First-principles data

[HSEsol] HfCuAl5 (space group P4/mmm), Zn substituting for Cu, 1 in 4: DOS within ~0.4 eV of EF = 0.349 states/eV per atom
[r²SCAN] L12 Ni3Ge, Ru substitutional on Ge (Ru_{Ge}), 1/8 substitution: a = 3.541 Å, average distance from the dopant site to its 12 nearest neighbors = 2.514 Å, volume change per atom = 0.705 %
[vdW-DF2] trigonal HfZrO (space group P3m1), (11-20)-oriented surface, thickness t = 8.1 Å: theoretical E_gap = 0.00 eV
[WC] Cs4RhO4 (space group I4/m) (remark: not the ground state): me* = 2.69 m₀
[vdW-DF-cx] FeWO4Cl (space group P4/nmm), sheet, 1 layer (remark: not the ground state): EA = 6.47 eV
[MS2] orthorhombic Pb3SnSSe3 (space group Pmm2), neutral Pb vacancy (V_{Pb}) (site 1 of 3), 32-atom supercell, referenced to the pure elements (remark: doubtful: it includes the strain energy of another functional's geometry): energy of formation = 1.42 eV
[GGA-PBEsol] trigonal Sc2ZrCo3 (space group P-3m1), Mn substitutional on Co (Mn_{Co}) (next to 4 Sc and 4 Zr), 1/18 substitution: spin polarisation near the Fermi level = 11.87 %, maximum local spin moment = 0.510 μB
[rVV10] monoclinic Ti2ZrMoSeS7 (space group Cm): total magnetic moment per atom = 0.15 μB/atom
[HSE06+D3(BJ)] monoclinic ordered Mg0.5Cd0.5Sn2O3 (space group Cm), neutral O vacancy (V_{O}) (next to 1 Cd, 1 Mg and 2 Sn), 36-atom simulation cell: theoretical largest Eg near the Fermi energy = 1.647 eV, theoretical HOMO-LUMO gap = 1.647 eV
[SCAN+rVV10] Y2ScAu (space group Imm2), (100) surface, 5.4 Å film (remark: doubtful: it includes the strain energy of another functional's geometry): γ_surf = 1.46 J/m²
[GGA-PBEsol] orthorhombic ordered Hf0.5Zr0.5PdGe (space group Pmn21): S-wave velocity of the polycrystalline material = 2.857 km s⁻¹, ΘD (elastic) = 371.8 K
[LDA (VWN)] tetragonal FePd2Cu (space group I4/mmm), (100)-oriented surface, thickness t = 9.7 Å: DOS within ~0.2 eV of EF = 0.791 states/eV per atom, spin polarisation near the Fermi level = -65.31 %, maximum local spin moment = 3.227 μB
[LDA (VWN)] tetragonal YRhAl5 (space group P4/mmm) (remark: doubtful): DOS within ~0.4 eV of EF = 0.251 states/eV per atom
[r²SCAN] Ti5AlSb2 (space group C2/c), neutral Ti-on-Al antisite, 32-atom cell: DOS within ~0.4 eV of EF = 0.955 states/eV per atom
[r²SCAN] orthorhombic Fe2Pd6Au (space group Fmmm), (010)-oriented surface, thickness t = 11.4 Å: γ_surf = 1.56 J/m²
[GGA-PBEsol] orthorhombic La2Ir3CuAl4 (space group C222): DOS within ~0.4 eV of EF = 0.696 states/eV per atom